First-principles data

At the HSE06 on r2SCAN geometries level, an O atom (bonded to 2 Ga and 1 Zn at 1.87 to 1.93 Å) in low-density non-crystalline InGaZnO4 (mass density 5.53 g/cm³) (sample 7, generated by quenching, no defect introduced) (remark: such values missed their lab check; a learned potential made the glass) shows a nuclear quadrupole coupling constant C_Q of ¹⁷O of 5.06 MHz.

At the ωB97M-V/SMD//B3LYP-D4 level, the third transition state in the aqueous cleavage of the Si-C bond of Si(OH)F2-CH3 (a cluster model of a low-k organosilicate) by HF2⁻ (3 further explicit waters, etchant at 1 mol/L, associative path; at this point: 3 H transfers) shows a Si-C WBO (bond to leaving group) of 0.69, an IAO atomic charge at the Si centre of 1.87 e and a leaving-carbon IAO charge of -0.93 e.

At the B2GP-PLYP-D3(BJ)//ωB97X-D3(BJ) level, H atom loss from gaseous GaH3(C2H4) to form GaH2(C2H4) (remark: not checked against measurements) shows a bond dissociation energy (BDE) at 0 K of 2.91 eV.

According to transition-state theory on rev-vdW-DF2//r2SCAN+rVV10, the reaction N-H* + GeH4 → N-GeH3* + H2 on amorphous Si3N4, surface groups: 4.3 NH2/nm² + 4.3 NH/nm² (1.16 nm² supercell, gas pressure 10 Pa) (remark: this method missed its lab check on sticking probabilities; its edge-sharing tetrahedra may be unusually reactive; one patch of a glass that a learned potential made; the slab has a lower form) has a common logarithm of the net per-site reaction rate in s⁻¹ at 150 °C, competition from other reactions ignored of -17.6, a common logarithm of the net per-site reaction rate in s⁻¹ at 250 °C, competition from other reactions ignored of -14.1, a common logarithm of the net per-site reaction rate in s⁻¹ at 350 °C, competition from other reactions ignored of -11.7 and a common logarithm of the net per-site reaction rate in s⁻¹ at 450 °C, competition from other reactions ignored of -9.9.

According to r2SCAN+rVV10, AlMe2(OiPr) adsorbed on a free monolayer of MoS2, with one top S in 16 missing (intact molecule, surface coverage 0.72 nm^-2) has a surface distortion energy of 0.00 eV, an E_def(adsorbate) of 0.12 eV, an interaction energy of adsorbate and substrate frozen in their adsorbed geometries of -0.89 eV and an Ec^nl contribution to E_ads of -0.50 eV.

At the ωB97M-V/SMD//B3LYP-D4 with no outer waters level, the [MoO(O2)2(OH)]⁻ anion in water (roughly pentagonal pyramidal, singlet, ligand bound by 4 O; ligand, in any protonation state: peroxide) shows a lowest Wiberg bond order from Mo to the ligand's O of 0.68, a highest Wiberg bond order from Mo to the ligand's O of 0.70, a Mo–oxo bond order (Wiberg) of 1.80 and a Mo–hydroxido Wiberg BO of 0.66.

According to r2SCAN+rVV10 with PBEsol's Born charges and ε∞, a rutile TiO2 supercell (8 formula units) containing 1 oxygen vacancy and 2 Sc substituting for Ti (most stable arrangement identified, unstressed, Imm2 (No. 44), ideal rutile frame with a ≤ b, mechanically clamped monodomain at 0 K) (remark: this method missed its lab check; undoped rutile TiO2 comes out much too soft) has a lowest principal value of the static dielectric constant κ of 19.1, a median eigenvalue of the static permittivity tensor εs of 39.3 and a static relative permittivity εr (maximum principal value) of 55.7.

At the HSE06 + Boltzmann transport with a constant relaxation time level, hcp Cd (space group P63/mmc) (r2SCAN structure) (remark: the same calculation in r2SCAN missed its lab check on Hall coefficients for a constant mean free path; the mean Hall coefficient's sign depends on the scattering that is assumed) shows an ordinary Hall coefficient R0 at 295 K in a weak field parallel to a (negative for electron-like carriers) of -0.929 ×10⁻¹⁰ m³/C, a low-field ordinary Hall coefficient RH at 295 K for B ∥ c of 1.53 ×10⁻¹⁰ m³/C and an ordinary Hall effect (OHE) coefficient averaged over orientations at 295 K (weak field, negative for electrons) of -0.109 ×10⁻¹⁰ m³/C.

According to PBEsol (partly with r2SCAN force constants) + T-matrix and Boltzmann transport, the point defect Be_Zn in zincite (zinc monoxide) (uncharged defects at 1E20/cm3, mean over crystal directions) (remark: the same calculation in r2SCAN missed its lab check) has a thermal conductivity (lattice part, 200 K) of 58.7 W/m·K, a thermal conductivity (lattice part, 400 K) of 27.3 W/m·K and a thermal conductivity (lattice part, 600 K) of 17.0 W/m·K.

According to ωB97M-V//ωB97X-D3(BJ), gaseous MoO(N(CH3)2)Cl2 has a ground-state spin multiplicity (2S+1) of 2.

According to r2SCAN+rVV10, a Ti atom (bonded to 12 C) of gaseous bis(cyclopentadienyl)dimethyltitanium (TiCp2Me2) (isolated molecule) has a smallest bond length d(Ti–C) of 2.16 Å and a maximum Ti–C bond length of 2.43 Å.

At the r2SCAN level, polar orthorhombic (Pca21) HfO2 with Sc on 6.25% of the cation sites and compensating vacancies on 1.56% of the O sites ((111) growth plane, +2% biaxial strain, disorder represented by a single quasi-random Hf30Sc2O63 supercell) (remark: not checked against measurements) shows a mean static relative permittivity at constant strain of 24.7, a κ along the surface normal of the film (static, fixed strain) of 22.5, a one third of the trace of the optical dielectric tensor of 4.66, a clamped static relative permittivity along a (long axis) of 20.3, an ε22^S (static) of 26.2 and a static dielectric tensor component ε33 at fixed strain, with 3 along the polar axis c of 27.5.

At the ωB97X-D3(BJ) level, the vapor-phase ligand metathesis of Nb(CH3)3Cl2 with AlH3 giving NbH(CH3)3Cl and AlH2Cl shows an interatomic distance R(Nb-H) of the newly created bond in the first product of 1.72 Å, a Nb-H Mayer BO (bond formed, product 1) of 0.94, a Hirshfeld partial charge on the Nb atom of the first product of 0.75 e, a length of the newly formed Al–Cl bond in the second product of 2.10 Å, a MBO of the newly formed Al–Cl bond in product 2 of 1.18 and a q(Al) (Hirshfeld, second product) of 0.52 e.

According to HSE06, Hf0.5Zr0.5O2:(Y,Ta) in the polar Pca2₁ phase, on 12.5% and 12.5% of cation sites respectively (zero external stress, one Hf12Zr12Y4Ta4O64 SQS supercell, one domain, index 1 for the long axis and 3 for the polar axis, pointing along P relative to fluorite) (remark: not checked against measurements) has a piezoelectric coefficient e33 of -1.55 C m⁻², a piezoelectric coefficient e31 of -2.42 C m⁻², a piezoelectric coefficient e32 of -1.72 C m⁻², a piezoelectric coefficient e15 of -0.39 C m⁻² and a piezoelectric coefficient e24 of 0.60 C m⁻².

According to r2SCAN+rVV10, the reaction Si-F + H2 → Si-H + HF of one molecule with one Si-F bond in FSG (SiOF) with 7 at.% F (modeled as Si36F8O68) (at one 1.58 Å bond picked as typical, with the attacked Si bonded to F at 1.58, O at 1.60, O at 1.61 and O at 1.61 Å, and the leaving F to 1 Si, with the molecule beside it, before it reacts) (remark: the glass is a bond-switching model) has an atoms-in-molecules (AIM) charge on the Si undergoing attack of 3.28 e, a Bader charge on the leaving F atom of -0.85 e, a Bader charge on the attacking H atom of the molecule of 0.01 e and a net Bader charge on the transferring H of -0.01 e.

At the rev-vdW-DF2 level, an adsorbate layer of CH3 on NbSi2(10-12) with Si termination (surface cell area 1.53 nm²) (remark: not checked against measurements; the surface itself rearranges; at best metastable in rev-vdW-DF2; may be far too high, as forms that rebuild the surface were set aside) shows an average chemisorption or physisorption energy per adsorbate at 11.1 per nm², negative if bound of -1.82 eV and an average chemisorption or physisorption energy per adsorbate at 11.7 per nm², negative if bound of -1.68 eV.